DFT results

Na$_3$Zn$_2$SbO$_6$ (No. 12) by r2SCAN meta-GGA => shear modulus of elasticity 63 GPa, Young's modulus (Y) 159 GPa
Bi2ZrO5 (Pnma), Sn on Bi's site by the study of a defect (r²SCAN, against HSE06's band edges) => E$_{form}$ (mid-gap Fermi level, growth conditions favoring the defect) 1.24 eV